DFT results

RbBa2TaO5 [Immm], +0.8% biaxial strain in the (010) plane; HSE06 hybrid DFT; computed lowest direct band-gap energy E_dir 4.750 eV
Ca4TeSF4 [C2/m]; HSE06 hybrid DFT; computed lowest direct band-gap energy E_dir 3.135 eV